Calculated properties

According to GGA-PBEsol, the (100) facet of VCo3 in I4/mmm (6.9 Å thick film) (remark: doubtful) has a magnetic moment of 0.56 μB per atom. According to r²SCAN, NiPtMn2 in I4/mmm (remark: not the ground state) has a magnetic moment of 2.29 μB per atom. At the GGA-PBEsol level, the (110) facet of L10 MnGa in P4/mmm (5.7 Å thick film) shows a magnetic moment of 1.41 μB per atom. At the GGA-PBEsol level, the (10-10) surface of NiAs-type CrTe in P63/mmc (10.5 Å film) shows a magnetic moment of 1.86 μB per atom. According to GGA-PBEsol, MnNiTe2 in R-3m has a magnetic moment of 0.82 μB per atom. At the GGA-PBE level, the (101) facet of CaCo2As2 in I4/mmm (11.2 Å thick film) shows a magnetic moment of 0.08 μB per atom. At the GGA-PBEsol level, the (010) facet of Fe3Ni2 in Fmmm (3.8 Å thick film) shows a magnetic moment of 1.95 μB per atom. At the rev-vdW-DF2 level, an isolated sheet of vanadium(III) oxychloride in Pmmn (2-layer) shows a magnetic moment of 0.67 μB per atom.